Calculated properties

1. cubic Na-Mg-Ir compound NaMgIr4 (space group F-43m): r²SCAN crystal density 13.63 g/cm³, energy relative to competing phases 189 meV per atom, cohesive energy Ec 5.22 eV/atom, electronic DOS g(EF) 1.05 per eV per atom
2. hexagonal neodymium palladium antimonide NdPd2Sb (space group P63/mcm), NSP calculation: r²SCAN+rVV10 crystal density 9.59 g/cm³, electronic DOS g(EF) 0.128 per eV per atom
3. TiTa3N6 (space group Cmcm): r²SCAN net spin moment 0.00 μB/atom
4. hexagonal Y-Co-Cu compound YCo2Cu3 (space group P6/mmm): r²SCAN (remark: the magnetic order is undecided) net spin moment 0.45 μB/atom
5. monoclinic La-Hf-Fe compound LaHfFe2 (space group P2/m): r²SCAN average volume per atom 20.4 Å^3/atom
6. monoclinic Au1 O6 Sb1 Zn2 (space group Cc): r²SCAN+rVV10 calculated VBM–CBM gap 1.96 eV
7. α-MgH2 (space group P42/mnm): r²SCAN calculated VBM–CBM gap 4.38 eV
8. hexagonal manganese iridium telluride Mn4IrTe5 (space group P63/mmc), double counting: following, bands: r2scan, kelvin: 600: r²SCAN+DMFT at 600 K, paramagnetic gap in the paramagnetic DMFT spectral function 0.0 eV, largest PM-state long-lived site magnetic moment along one axis calculated with DMFT 4.77 μ_B, largest equal-time local moment along one axis in DMFT 4.79 μ_B
9. SrCoO2F (space group P21/c), no spin: r²SCAN+U enthalpy of formation -2.52 eV/atom
10. Mn2Pd2B (space group Cmmm): r²SCAN calculated VBM–CBM gap 0.00 eV
11. Co2Au2Se5 (space group C2/m): r²SCAN+rVV10 crystal density 8.93 g/cm³, energy relative to competing phases 32 meV per atom, cohesive energy Ec 3.69 eV/atom, electronic DOS g(EF) 0.21 per eV per atom
12. hexagonal S1 Te1 Th2 (space group P63/mmc): r²SCAN+rVV10 average volume per atom 27.3 Å^3/atom
13. keutschite (AgCu2AsS4), (001) slab: r²SCAN+rVV10 valence band maximum below the vacuum level 5.25 eV
14. Bi2Mn2O7 (space group Fd-3m): HSE06 calculated VBM–CBM gap 1.93 eV
15. Zn3PtO5 (space group C2/m): r²SCAN net spin moment 0.00 μB/atom
16. tetragonal cesium rhenium fluoride Cs3ReF8 (space group I4/mmm): r²SCAN (remark: not an altermagnet) degree of spin polarisation of a current flowing in the best direction 0.00 %, maximal altermagnetic spin-splitting energy 0.00 eV, mean altermagnetic band splitting 0.000 eV
17. monoclinic S2 Te1 (space group C2): r²SCAN+D4 average volume per atom 27.6 Å^3/atom
18. Sr2ZnGeS5 (space group C2/c): r²SCAN enthalpy of formation -1.37 eV/atom
19. orthorhombic Ag2 Cd1 Ge1 S4 (space group Pmn21): r²SCAN bulk modulus 59 GPa
20. tetragonal indium aluminum tin oxide InAlSnO4 (space group P4/nmm): r²SCAN+rVV10 net spin moment 0.00 μB/atom
21. Tb2FeCoC2 (space group P42/mcm): r²SCAN average volume per atom 15.7 Å^3/atom
22. tetragonal Ni-Pd-Cu compound NiPd2Cu (space group P4/mmm): r²SCAN maximum atomic magnetic moment μ_max 1.04 μ_B, Js 0.31 T, spin polarization ratio at the Fermi energy (absolute value) 63 %, magnetic energy difference ΔE = E_other − EFM (lowest-energy other order) 6 meV per magnetic atom
23. orthorhombic lanthanum nickel manganese nitride LaNiMn2N3 (space group Cmcm): r²SCAN crystal density 6.89 g/cm³, energy relative to competing phases 63 meV per atom, cohesive energy Ec 4.96 eV/atom, electronic DOS g(EF) 0.18 per eV per atom
24. tetragonal yttrium manganese iron boride YMnFeB2 (space group I-4m2): r²SCAN shear modulus 93 GPa, Young's modulus 224 GPa